Simulation summary

CsCl-type InRh in Pm-3m, (001)-plane biaxial strain: -1%
functional: HSE03
remark: without LO-TO splitting
highest-frequency Γ mode without LO–TO splitting: 175 cm^-1

Au2ScYO6 in P2/m
functional: r2SCAN
remark: without LO-TO splitting
highest-frequency Γ mode without LO–TO splitting: 768 cm^-1

LiRbGeF6 in P312
functional: r2SCAN
remark: without LO-TO splitting
highest-frequency Γ mode without LO–TO splitting: 612 cm^-1

PbBiVO5 in P-1
functional: PBEsol
remark: without LO-TO splitting
highest-frequency Γ mode without LO–TO splitting: 855 cm^-1